Within HSE06, S_N–H_i in c-BN (lowest-energy configuration for each charge state) (remark: not checked against measurements) is found to have a relaxation volume ΔV_rel of the 0 charge state of 12.8 Å3, a strain derivative of the formation energy in charge state 0 under tensile biaxial strain in the (001) plane of -503 meV/%, a minimum ∂E_form/∂ε over orientations, uniaxial tension along [110] with lateral relaxation, charge state 0 of -257 meV/% and a highest slope of formation energy vs. tensile strain among defect orientations, uniaxial stress along [110], charge 0 of -251 meV/%.
Within r²SCAN, Mg impurity in HfB2 (P6/mmm) (element-rich limits at μi = μi(pure element) or where a vacancy formation energy reaches zero, other compounds neglected) (remark: not checked against measurements; may not be converged with the cell's size; this route is in doubt) is found to have an equilibrium interstitial diffusion activation energy Q in the Hf-rich limit, measured from its lowest-energy site of 11.34 eV and an equilibrium interstitial diffusion activation energy Q in the B-rich limit, measured from its lowest-energy site of 14.55 eV.
Within r2SCAN+rVV10, Mo(CO)6 precursor or reactant on an unpassivated monoclinic HfO2(001) surface (molecular adsorption, coverage 0.95 nm⁻²) (remark: the surface is metastable, as it has a lower form; a bond of the surface opens) is found to have a deformation energy of the surface of 4.27 eV, an adsorbate preparation energy of 3.39 eV, an interaction energy (E_int) of the distorted fragments, adsorbate and surface of -9.94 eV and a non-local van der Waals contribution to the adsorption energy of -0.58 eV.
Within rev-vdW-DF2, an ordered monolayer of the alcohol C8H18O (R-OH → RO* + H*, R = octyl, H* on a surface anion) on bare (010) facet of the β polymorph of Ga2O3 (grafting density 4.37 molecules/nm², 3 per simulation cell) (remark: not checked against measurements; the uncoated surface has a lower, rebuilt form) is found to have a monolayer formation energy per molecule from the uncoated substrate and the vapor (negative values favorable) of -2.36 eV and an area-normalized reaction energy with respect to the uncoated substrate and the vapor (negative values favorable) of -10.3 eV/nm².
Within HSE06 ΔSCF on r2SCAN geometries, a Zn atom (with a share of the trapped electrons; neighbours O at 1.98 and 1.98 Å; H at 1.67 Å; nearest metal In at 2.57 Å; 1.53 Å from the defect) at an O vacancy with one H 2.0 Å away (charge -1; as H on metal; the missing O was bonded to 3 In and 1 Zn; the metals nearest to the vacant site are Zn at 1.5 Å, In at 2.0 Å, In at 2.3 Å, In at 2.8 Å and In at 3.0 Å) in amorphous In-Zn mixed oxide with a molar In-to-Zn ratio of 1:1 (remark: not checked against measurements; a learned potential made the glass; it may ionize in a larger cell; metals trap two of the electrons, and in HSE06 such forms are almost never as stable as charge +1; without the cell's charged background, about 0.2 eV higher per unit of positive charge) is found to have a Zn 2p binding energy relative to the average for zinc in the defect-free film of 0.35 eV.
An O atom (bonded to 2 In and 1 Ga at 1.78 to 2.13 Å) in amorphous 1:3:2 indium-gallium-zinc oxide (defect-free, melt-quenched sample 8) was studied in r2SCAN with semicore states (remark: such values missed their lab check; a learned potential made the glass), where its ¹⁷O quadrupole coupling C_Q (eQV_zz/h) equals 5.77 MHz.
Interstitial W in 4H-SiC (P63mc) (4H polytype, charge +4) was studied in r²SCAN, where its Bader charge of one C atom 1.9 Å from the defect center equals -1.91 e, its avg. Bader charge (2 C sites, 2.2 Å from defect center) equals -2.52 e, its Bader charge of one Si atom 2.3 Å from the defect center equals 2.52 e, its avg. Bader charge (2 C sites, 2.3 Å from defect center) equals -2.56 e, its avg. Bader charge (2 Si sites, 2.4 Å from defect center) equals 2.65 e and its avg. Bader charge (2 Si sites, 2.5 Å from defect center) equals 2.66 e.
Within r2SCAN with semicore states, an O atom (bonded to 1 In, 1 Ga and 2 Zn at 1.83 to 2.21 Å) in amorphous In-Ga-Zn oxide (In:Ga:Zn = 3:2:1) (defect-free, quenched sample 8) (remark: such values missed their lab check; a learned potential made the glass) is found to have a ¹⁷O quadrupole coupling C_Q (eQV_zz/h) of -4.09 MHz.
Within PBEsol, diffusion of the pair of substitutional Ni and a vacancy on Ti sites along the (131) twin boundary in C54 TiSi2 (a, b, c in order of increasing length) (remark: not checked against measurements; a path might leave an antisite behind; a lower path may exist) is found to have a [10-1] migration barrier of 3.53 eV, an activation energy for in-plane migration normal to [10-1] of 4.49 eV, a minimum migration barrier over directions, relative to the bulk value of -0.53 eV and a migration barrier in the easiest direction minus the bulk's, plus the segregation energy of -1.91 eV.
Within PBEsol on r2SCAN geometries, interstitial Si in Nb4N3 (I4/mmm) (remark: not checked against measurements) is found to have a heat of solution of Si from bulk silicon of 2.84 eV.
Within r2SCAN+rVV10//rev-vdW-DF2, AlH2(N(CH3)2) adsorbed on Al/Cu-terminated θ-CuAl2(101) (remark: the same calculation in rev-vdW-DF2 missed its lab check on binding energies) is found to have a harmonic Gibbs free energy of adsorption at 10 Pa and 200 °C of -1.01 eV, a harmonic Gibbs free energy of adsorption at 10 Pa and 300 °C of -0.74 eV and a harmonic Gibbs free energy of adsorption at 10 Pa and 400 °C of -0.46 eV.
Within HSE06 on r2SCAN geometries, an O atom (bonded to 2 In and 2 Ga; 3.31 Å from the defect) at an O vacancy (charge 0; the missing O was bonded to 1 In and 2 Ga; nearest metals Ga at 1.5 Å, In at 1.8 Å, Ga at 2.3 Å, Ga at 3.2 Å and Ga at 3.4 Å) in amorphous In-Ga mixed oxide with a molar In-to-Ga ratio of 1:5 (remark: such values missed their lab check; a learned potential made the glass) is found to have a ¹⁷O quadrupole coupling C_Q (eQV_zz/h) of 2.35 MHz.
Within r2SCAN+rVV10, the etch step (*O)2SiF2 + H2O(g) → (*O)SiF2(OH) + *OH (H2O breaking the Si-O back bond; once the site has reacted with 1 HF) on a-SiO2 with a free-OH surface coverage of 1.4 groups/nm² (central Si with r(Si–F) = 1.58, 1.58 Å and r(Si–O) = 1.59, 1.61 Å before reaction, scissile bond 1.61 Å, A_cell = 1.45 nm²) (remark: one patch of a glass that a learned potential made; one site of one small amorphous model; the surface is metastable, as it has a lower form) is found to have a r(Si–O) (newly formed bond, product) of 1.61 Å and a r(O–H) (newly formed bond, product) of 0.97 Å.
Within r²SCAN, vacancy-mediated ruthenium diffusion in NbSi2 (P6222) (replacing niobium, with a niobium-site vacancy as its partner) is found to have a Bader charge of Ru in the lowest-energy configuration of -0.65 e, a magnetic moment of Ru in the lowest-energy state of 0 μ_B, a ΔV_rel (ground state) of -11.2 Å3, a nearest ruthenium-silicon separation in the lowest-energy state of 2.56 Å and a nearest ruthenium-niobium separation in the lowest-energy state of 3.21 Å.
A freestanding (100) thin film (t = 0.73 nm) of AlPt (P213) (6-atomic-layer slab, both sides Al/Pt-terminated and cleaved 0.92 Å above the next Al/Pt plane, top side covered by an ordered O overlayer (4.2 atoms nm⁻²), at 300 K, current parallel to the more conductive in-plane <100> axis) was studied in PBEsol + non-self-consistent spin-orbit coupling on rescaled r2SCAN geometries (remark: not checked against measurements), where its conductance per unit width in the ballistic limit (Fermi energy shifted by -0.2 eV) equals 2.97 G₀/nm, its conductance per unit width in the ballistic limit (Fermi energy shifted by -0.1 eV) equals 2.92 G₀/nm, its conductance per unit width in the ballistic limit (Fermi energy shifted by +0.1 eV) equals 2.46 G₀/nm and its conductance per unit width in the ballistic limit (Fermi energy shifted by +0.2 eV) equals 1.86 G₀/nm.
Within rev-vdW-DF2, *AlH3Cl + *NiCl → *AlH2Cl + *NiHCl on Al-terminated NiAl(100) is found to have a dTS(Al-H), breaking bond of 2.15 Å, a H-Ni separation at the saddle point for the nascent bond of 2.06 Å, a ν_imag of the transition state (magnitude, slab frozen) of 373 cm⁻¹, a Bader charge on the adsorbate in the transition state (net) of -3.36 e and a ZPE correction to Ea,fwd of -0.08 eV.
Within PBEsol ΔSCF on r2SCAN+rVV10 geometries, a surface Ir atom (bonded to 9 Ir, and to N of the adsorbate; 1.1 Å below the adsorbate-free surface's top heavy atom) beside intact adsorbed tBuNH2 on Ir(111) slab with a p(2×2) array of O adatoms in threefold fcc positions (¼ monolayer) (adsorbed at an areal density of 0.98/nm²) (remark: its lab check passed, but had no case like this) is found to have a binding energy of the Ir 4f7/2 photoemission line (zero at the Fermi level, calibrated using one measured line) of 60.49 eV and an Ir 4f7/2 chemical shift referenced to the substrate's own Ir 4f7/2 line of -0.31 eV.
Within LAK on r2SCAN geometries, a Ga atom (bonded to 4 O; 3.56 Å from the defect) at an O vacancy holding one H (charge -1; as H on metal; the missing O was bonded to 3 Ga and 1 Zn; nearest metals Ga at 1.5 Å, Ga at 1.8 Å, Zn at 2.2 Å, Ga at 2.4 Å and Zn at 3.4 Å) in amorphous 1:4:1 indium-gallium-zinc oxide (remark: such values missed their lab check; a learned potential made the glass; it may ionize in a larger cell; metals trap two of the electrons, and in HSE06 such forms are almost never as stable as charge +1) is found to have a ⁷¹Ga QCC (C_Q) of -10.0 MHz.
A freestanding (100) thin film (t = 1.47 nm) of AlCu3 (Pmmn) (a shorter than b, 7 atomic layers, 300 K, current along [001]) was studied in r²SCAN (remark: not checked against measurements), where its ballistic Landauer conductance per width equals 16.6 G₀/nm, its ballistic conductance per unit area equals 0.876 ×10¹⁵ S/m², its ratio of ballistic conductance per cross-sectional area to that of the bulk equals 0.928 and its relative conductivity σ/σ_bulk (constant-τ approximation, same τ for both) equals 0.850.
an O vacancy near an interface of the Hf0.5Zr0.5O2/SiO2/Si(001) stack (0.9 Å into amorphous SiO2 from interface 2, the first SiO2/Hf0.5Zr0.5O2 interface, site bonded to 1 Si + 1 Zr) was studied in HISS (remark: one site in one model; one charge is only metastable; includes a wider rearrangement of the stack; the same calculation in HSE06 missed its lab check), where its thermodynamic charge-state transition energy (+2/+1) from the top of the silicon valence band equals 3.94 eV and its thermodynamic charge-state transition energy (+2/0) from the top of the silicon valence band equals 2.10 eV.
C on O's site next to Ta on Hf's site in HfZrO4 (Pc) (an ordered alloy, in its lowest form at each charge) was studied in DD-r2SCAN (remark: not checked against measurements), where its lowest of the three principal elastic dipole components, charge +3, Fermi level pinned to the VBM (positive = lattice dilation) equals -0.6 eV, its intermediate principal value of the elastic dipole tensor (positive = expansive) for charge state +3, Fermi level at the VBM equals 7.2 eV and its largest eigenvalue of the defect force-dipole tensor at charge +3, with the Fermi level at the valence band edge (positive when the defect expands the lattice) equals 10.1 eV.
Pt_i in trigonal NbLiO3 (chemical potentials referenced to the elemental phases) was studied in rev-vdW-DF2 with HSE06 band edges (remark: a lower state may be missing; an unsure finite-size correction; the guest may have taken a host atom's site; not checked against measurements), where its midgap formation energy equals 1.78 eV and its stable charge state q at midgap EF equals 4 e.
Within r2SCAN on HSE06 geometries, Y_Ge–Y_Ge in hexagonal GeO2 (charge -1, spin 1/2, about C1 symmetry, nucleus: O with 2 Ge at 1.77 to 1.93 Å and 1 Y at 2.37 Å, part of the defect, 2.42 Å from the atom with the most spin) (remark: this charge is never the stable one; the sign means little, as η is near 1) is found to have a ¹⁷O quadrupole coupling constant of -5.59 MHz.
Within PBE0-D3(BJ)/SMD//B3LYP-D4, the aqueous oxidation of the Si-B bond of SiH2(OH)-BH3⁻ (a cluster model of boron-doped silicon) by H2O2 with NH3 (3 further explicit waters, etchant at 1 mol/L, its parts already together, an alternative to the lowest path found, multistep oxidation) (remark: this method missed its lab check) is found to have a free energy of activation ΔG_act (25 °C, max. rise from reactants or any prior minimum) of 99.7 kJ mol⁻¹.